Simulation summary

crystal  symmetry  theory  result
CaY₂HfO₆  R3  r2SCAN  crystal density 5.90 g/cm^3; energy above the convex hull of competing phases 52 meV per atom; atomization energy per atom 7.08 eV per atom
SmVO₄ (samarium vanadate)  P6₂22  r2SCAN  crystal density 4.41 g/cm^3; energy above the convex hull of competing phases 116 meV per atom